compound	system	theory	Eckart tunnelling factor κ at 100 °C for the highest TS	Eckart tunnelling factor κ at 200 °C for the highest TS	Eckart tunnelling factor κ at 300 °C for the highest TS	Eckart tunnelling factor κ at 400 °C for the highest TS
protolytic elimination of CH4 from SiCl(CH3)2(NH2) + NH3 to form SiCl(CH3)(NH2)2 in the gas phase	-	ωB97M-V//ωB97X-D3(BJ)	5.8	2.6	1.8	1.5
vapor-phase ligand metathesis of GeH2Cl2 with SiH4 giving GeH3Cl and SiH3Cl	-	ωB97M-V//ωB97X-D3(BJ)	1	1	1	1
protolytic elimination of CH4 from Al(CH3)2F + HF to form Al(CH3)F2 in the gas phase	-	ωB97M-V//ωB97X-D3(BJ)	1	1	1	1
gas-phase ligand exchange Cu(P(CH3)3)(acac) + BH3 → CuH(P(CH3)3) + BH2OC(CH3)(CHC(CH3)(O))	acac: acetylacetonate	ωB97M-V//ωB97X-D3(BJ)	1	1	1	1
vapor-phase ligand metathesis of W(CH3)6 with Zn(C2H5)2 giving W(C2H5)(CH3)5 and Zn(C2H5)(CH3)	-	ωB97M-V//ωB97X-D3(BJ)	1	1	1	1
gas-phase addition Rh(Me-amd)(CO)2 + SiH2Cl2 = Rh(Me-amd)(SiH2Cl)Cl(CO)2	Me-amd: N,N'-dimethylacetamidinate	ωB97M-V//ωB97X-D3(BJ)	1	1	1	1
the gas-phase protolysis PtClF(CO)2 + HF → PtF2(CO)2 + HCl	-	ωB97M-V//ωB97X-D3(BJ)	1.1	1	1	1
the gas-phase protolysis IrClF5 + HCl → IrCl2F4 + HF	-	ωB97M-V//ωB97X-D3(BJ)	1	1	1	1
the gas-phase protolysis Rh(Me-amd)(CO)2 + CH3SH → Rh(CH3S)(CO)2 + HMe-amd	HMe-amd: N,N'-dimethylacetamidine, Me-amd: N,N'-dimethylacetamidinate	ωB97M-V//ωB97X-D3(BJ)	1	1	1	1
protolytic elimination of HF from SiF4 + (CH3)2NNH2 to form SiF3NHN(CH3)2 in the gas phase	-	ωB97M-V//ωB97X-D3(BJ)	1.4	1.2	1.1	1.1